{"compound": "cubic N2PRb", "space_group": "No. 227", "method": "PET-OMat-S (machine-learned potential)", "E_form [eV per atom]": -0.51}
{"compound": "tetragonal CaCsP", "space_group": "No. 129", "system": "under an applied pressure of 8 GPa", "method": "PET-MAD-S 1.6 (machine-learned potential)", "volume [Å³ per atom]": 28.0}
{"compound": "monoclinic S2Sc2Se2Sn", "space_group": "No. 8", "method": "HISS", "calculated VBM–CBM gap [eV]": 1.12}
{"compound": "rhombohedral AgAl4CaGe2", "space_group": "No. 166", "method": "PBEsol", "bulk modulus B [GPa]": 69}
{"compound": "tetragonal AlBaGaS4", "space_group": "No. 125", "method": "HSE06", "calculated lowest direct band-gap energy E_dir [eV]": 4.169, "m_h* (harmonic average over directions) [m_e]": 0.737}
{"compound": "YTaO4", "space_group": "I41/amd", "method": "PET-OMAD-S (machine-learned potential)", "elastic stiffness coefficient c44 [GPa]": 28.68, "maximum zone-centre vibrational frequency of the computational cell [cm-1]": 914.6, "Poisson's ratio (Hill)": 0.360, "v_L (polycrystal) [km/s]": 5.447, "speed of sound (shear waves, polycrystal) [km/s]": 2.550, "θ_D from elastic constants [K]": 350.9}
{"compound": "ZrCo3B", "space_group": "Pm-3m", "system": "on the lattice of ZrRh3B", "method": "HSE06", "total magnetic moment per atom [Bohr magnetons per atom]": 0.90}
{"compound": "orthorhombic AlB4Sc", "space_group": "No. 47", "method": "PET-OMAD-S (machine-learned potential)", "Hill shear modulus [GPa]": 144.3, "modulus of elasticity (Hill average) [GPa]": 346.1, "maximum zone-centre vibrational frequency of the computational cell [cm-1]": 932.9, "mixing energy relative to ScB2 and AlB2 in the P6/mmm structure [meV per atom]": -35.15, "Poisson's ratio (Hill)": 0.199, "v_L (polycrystal) [km/s]": 10.45}
{"compound": "orthorhombic Al2LiO6Ta", "space_group": "No. 58", "method": "MACE-MPA-0 (machine-learned potential)", "remark": "without LO-TO splitting", "highest optical phonon frequency at Γ [cm-1]": 882}
{"compound": "orthorhombic Cd2Mg2S3Se", "space_group": "No. 38", "method": "LAK", "remark": "doubtful: it includes the strain energy of another functional's geometry", "E_form [eV per atom]": -1.26}
{"compound": "SnGe2SeS2", "space_group": "Cm", "method": "PBEsol", "maximum zone-centre vibrational frequency of the computational cell [cm-1]": 249.8}
{"compound": "hexagonal Hf2InN", "space_group": "No. 194", "method": "PET-MAD-S 1.6 (machine-learned potential)", "E_form [eV per atom]": -1.15}
{"compound": "orthorhombic Ba4CdSn4Zn3", "space_group": "No. 44", "method": "r2SCAN", "E_form [eV per atom]": -0.64}
{"compound": "trigonal Ge2InTe3", "space_group": "No. 164", "system": "lattice fixed to that of InSn2Te3", "method": "PBEsol", "ρ_0 × λ (∥ c) [10⁻¹⁶ Ω m²]": 18.87}
{"compound": "cubic CrGaRu2", "space_group": "No. 225", "system": "lattice fixed to that of CrMn2Ga", "method": "PET-OMat-S (machine-learned potential)", "remark": "without LO-TO splitting", "highest optical phonon frequency at Γ [cm-1]": 286}
{"compound": "tetragonal Al2GaN3", "space_group": "No. 139", "system": "-1.6% equibiaxial strain in (001)", "method": "r2SCAN", "unit cell dimension a [Å]": 2.854, "unit-cell edge length c [Å]": 12.50, "volumetric mass density [g/cm3]": 5.405, "avg. NN distance r_NN [Å]": 2.018, "d_min(Al–first shell) [Å]": 2.018, "longest Al–neighbour distance in the first coordination sphere [Å]": 2.101}